DFT results

the bcc-Mo Σ5 (001) twist grain boundary containing Ta (1.01 solute atoms/nm²) was studied in DFT-PBEsol (remark: the same calculation in r2SCAN missed its lab check), where its segregation energy from its most stable site in bulk Mo (negative if bound) (most stable site) equals -0.04 eV.